Simulation summary

| Formula | System | Method | Remark | ¹⁷O C_Q [MHz] | Electric-field-gradient (EFG) asymmetry η |
|---|---|---|---|---|---|
| non-crystalline InGaZnO₄ | O atom (bonded to 1 Ga and 3 Zn; to 1 Ga and 2 Zn without the defect; 3.69 Å from the defect) at an O vacancy (charge +2; the missing O was bonded to 1 Ga and 2 Zn; nearest metals Zn at 2.6 Å, Zn at 2.8 Å, Zn at 2.9 Å, Ga at 2.9 Å and Ga at 3.5 Å) | r2SCAN meta-GGA | such values missed their lab check; a learned potential made the glass | 3.40 | 0.80 |